DFT results

TaW3 [P4/mmm] was studied in r²SCAN, where its unscreened plasma energy ħω_pl equals 6.7 eV, its v_F,rms equals 0.92 ×10⁶ m/s, its logarithmic average phonon frequency ω_log equals 18 meV, its root-mean-square phonon energy ħω_2 weighted by electron–phonon coupling equals 20 meV, its electron-phonon coupling constant λ times mean square phonon energy equals 63 meV² and its phonon energy at 50% of the integrated e-ph coupling strength λ equals 20 meV.
Within r²SCAN+rVV10, ZnGa2Te2Se2 [#1] is found to have an average phonon frequency of the Zn atoms of 141 cm^-1, an average phonon frequency of the Ga atoms of 170 cm^-1, an average phonon frequency of the Te atoms of 114 cm^-1 and an average phonon frequency of the Se atoms of 149 cm^-1.
Within r²SCAN, Ti2Nb2C3 [#12] is found to have a root-mean-square displacement of titanium atoms along a at 298 K of 0.052 Å, an rms displacement of Ti along the b axis at 298 K of 0.054 Å, an rms thermal displacement of Ti atoms parallel to c at 298 K of 0.052 Å, a root-mean-square displacement of niobium atoms along a at 298 K of 0.053 Å, an rms displacement of Nb along the b axis at 298 K of 0.051 Å and an rms thermal displacement of Nb atoms parallel to c at 298 K of 0.050 Å.
Within r²SCAN, C15 LaRu2 [#227] (remark: has imaginary modes; without LO-TO splitting) is found to have a highest-frequency Γ mode without LO–TO splitting of 226 cm^-1.
ytterbium(II) bromide (YbBr2) [#61] was studied in r²SCAN+rVV10, where its one-dimensional rms displacement of Yb atoms at 0 K equals 0.040 Å and its one-dimensional rms displacement of Br atoms at 0 K equals 0.049 Å.
Within r²SCAN+SOC, conduction electrons in Pd3PtS4 [#84] (remark: The undoped crystal's own electrons and holes change the coefficient by 10 μV/K or more up to 10¹⁹ per cm³ at 300 K, up to 10²⁰ at 600 K and up to 10²⁰ at 900 K, and the second set's often at heavier doping and lower temperature too. Those values hang on the gap, and on giving electrons and holes the same relaxation time. r2SCAN usually makes a gap too narrow. HSE06 gives these bands a gap of 0.76 eV) is found to have a thermoelectric power (TEP) at 900 K with doping of 1e+18 per cubic centimetre of -46 μV K⁻¹, a thermoelectric power (TEP) at 900 K with doping of 1e+19 per cubic centimetre of -54 μV K⁻¹, a thermoelectric power (TEP) at 900 K with doping of 1e+20 per cubic centimetre of -114 μV K⁻¹ and a thermoelectric power (TEP) at 900 K with doping of 1e+21 per cubic centimetre of -104 μV K⁻¹.
P-type conduction in cuprous chloride-IV was studied in r²SCAN+SOC (remark: The undoped crystal's own electrons and holes change the coefficient by 10 μV/K or more up to 10¹⁸ per cm³ at 600 K and up to 10¹⁹ at 900 K, and the second set's often at heavier doping and lower temperature too. Those values, of which some even have their sign reversed, hang on the gap, and on giving electrons and holes the same relaxation time. r2SCAN usually makes a gap too narrow. HSE06 gives these bands a gap of 2.13 eV), where its thermoelectric power (TEP) at room temperature with doping of 1e+18 per cubic centimetre equals 676 μV K⁻¹, its thermoelectric power (TEP) at room temperature with doping of 1e+19 per cubic centimetre equals 479 μV K⁻¹, its thermoelectric power (TEP) at room temperature with doping of 1e+20 per cubic centimetre equals 294 μV K⁻¹ and its thermoelectric power (TEP) at room temperature with doping of 1e+21 per cubic centimetre equals 152 μV K⁻¹.
CaAsP [#6] was studied in r²SCAN (remark: may be too low, without LO-TO splitting), where its phonon cutoff frequency equals 366 cm^-1.